Computed values

* Si (elemental silicon), substitutional Sb paired with a Si self-interstitial, charge 0, spin 1/2, about Cs symmetry, nucleus: Si with 4 Si at 2.29 to 2.44 Å, part of the defect, 3.05 Å from the atom with the most spin: HSE06 (remark: the isotropic part lacks core polarization) isotropic ²⁹Si hyperfine coupling a -7.75 MHz, axial ²⁹Si hyperfine coupling b (A∥ = a + 2b) -7.99 MHz